monolayer tin diselenide stacked on monolayer magnesium thioaluminate | r2SCAN+rVV10 with HSE06 band edges | conduction band step from MgAl2S4 to SnSe2: -2.13 eV
GaSe on WSSe | r2SCAN+rVV10 with HSE06 band edges | conduction band step from WSSe to GaSe: -0.0290 eV
monolayer tin diselenide stacked on monolayer tin disulfide | r2SCAN+rVV10 with HSE06 band edges | conduction band step from SnS2 to SnSe2: -0.135 eV
HfS2 on BiOI | r2SCAN+rVV10 with HSE06 band edges | conduction band step from BiOI to HfS2: -0.0840 eV
monolayer gallium(II) sulfide stacked on monolayer tin diselenide | r2SCAN+rVV10 with HSE06 band edges | conduction band step from SnSe2 to GaS: 1.52 eV
monolayer ZnPS3 stacked on monolayer tin disulfide | r2SCAN+rVV10 with HSE06 band edges | conduction band step from SnS2 to ZnPS3: 1.61 eV
monolayer bismuth oxybromide stacked on monolayer SiH | r2SCAN+rVV10 with HSE06 band edges | conduction band step from SiH to BiOBr: -2.33 eV
monolayer platinum dioxide stacked on monolayer hafnium nitride bromide | r2SCAN+rVV10 with HSE06 band edges | conduction band step from HfNBr to PtO2: -0.801 eV